Calculated properties

According to r2SCAN meta-GGA, GaLa$_2$N$_3$ (space group C2/c) has an energy of formation of -1.26 eV per atom.
At the r2SCAN meta-GGA level, olivine-type ScLiGeO$_4$ shows a volume of 11.3 Å³ per atom.